According to r2SCAN+rVV10, an isolated Cu adatom at a close-packed step edge of Rh(100) (remark: the program warned about an electronic state; the slab's magnetism may be an artefact) has an adatom energy at the step bottom relative to the terrace of -0.351 eV.

According to DFT-PBEsol, an isolated Ru adatom at a close-packed step edge of Cu(100) (remark: the adatom is metastable, as it's lower once it enters or rearranges the surface) has an adatom energy at the step bottom relative to the terrace of -0.651 eV.

At the r2SCAN+rVV10 level, a single Cu adatom at a close-packed step of Mo(110) (remark: the slab's magnetism may be an artefact) shows an adatom energy at the step bottom relative to the terrace of -0.609 eV.

According to RPBE, Mo/Ru(0001) (single adatom, B step, triangular microfacet) has an adatom energy at the step bottom relative to the terrace of -0.518 eV.

At the RPBE level, a single Ir adatom at an A-type step on Ir(111) with Mn in every other edge site (remark: the adatom is metastable, as it's lower once it enters or rearranges the surface; the added element's arrangement is assumed) shows an adatom energy at the step bottom relative to the terrace of -1.244 eV.